Computed values

At the r2SCAN+rVV10 level, the reaction Ru(CO)3(tmm·H)* + H2 → Ru(CO)2(tmm·H)(H2)* + CO on a-Al2O3 (7.2 OH/nm²) after the reaction O-H* + Ru(tmm)(CO)3 → O-Ru(CO)3(tmm·H)* (in-plane cell area 1.11 nm²) (remark: one patch of a glass that a learned potential made; the precursor's own reaction is doubtful; the saddle covers only part of the step; the saddle may be that of another motion; the slab has a lower form) shows a Ru-H distance at the transition state (a bond that the reaction forms) of 2.88 Å, a Ru-C distance at the transition state (a bond that the reaction breaks) of 4.48 Å, a lower bound on the transition state's imaginary frequency of 144 cm-1 and a zero-point correction to the transition-state energy (relative to the separated reactants) of 0.00 eV.
At the r2SCAN+rVV10 level, the reaction Ru(chd)(CO)2* + H2 → Ru(chd)(CO)(H2)* + CO (with the co-reactant's H-H bond parted) on amorphous SiO2 with 4.1 OH per nm², carrying the product of Ru(chd)(CO)3 → Ru(chd)(CO)2* + CO (in-plane cell area 1.45 nm²) (remark: one patch of a glass that a learned potential made; the precursor's own reaction is doubtful; the slab has a lower form) shows a Ru-H distance at the transition state (a bond that the reaction forms) of 1.55 Å, a Ru-C distance at the transition state (a bond that the reaction breaks) of 2.77 Å and a lower bound on the transition state's imaginary frequency of 122 cm-1.